Simulation summary

At the GGA-PBEsol level, MgCd2Se3 in #44 (remark: doubtful) shows a static relative permittivity of 9.5.

At the GGA-PBE level, MnFeNi6 in #123 (-0.8% [001] uniaxial strain) shows a magnetization M of 1.25 Bohr magnetons per atom.